compound; case; functional; remark; result
a-InGaZnO (In:Ga:Zn = 1:3:2); "Ga atom (bonded to 4 O; 3.26 Å from the defect) at interstitial H (charge +1; as a hydroxyl; nearest metals Ga at 2.5 Å, In at 2.6 Å, Zn at 2.7 Å, Ga at 2.9 Å and Ga at 3.3 Å)"; LAK on r2SCAN geometries; "such values missed their lab check; a learned potential made the glass"; nuclear quadrupole coupling constant C_Q of ⁷¹Ga 14.9 MHz
gas-phase reaction Nb(OEt)5 → Nb(OEt)4 + OEt; -; r2SCAN-D4//PBE0-D3(BJ); not checked against measurements; bond dissociation enthalpy (BDE) at 298 K 371.7 kJ mol⁻¹
gaseous SnMe(NMe2); name: (dimethylamido)(methyl)tin; ωB97M-V without VV10//ωB97X-D3(BJ); not checked against measurements; α_iso (static, electronic) 14.4 Å^3
Al on Hf's site in free-standing monolayer 1T-HfS2; -; hybrid DFT (HSE06); such sites, shapes and spins missed their lab check; "μ_spin, net, at charge 0 1 μ_B; nearest-neighbour Al–S distance in charge state 0 2.36 Å; Bader partial charge on the Al atom, cell charge 0 2.36 e; μ_spin, net, at charge -1 0.0 μ_B; nearest-neighbour Al–S distance in charge state -1 2.46 Å; Bader partial charge on the Al atom, cell charge -1 2.36 e"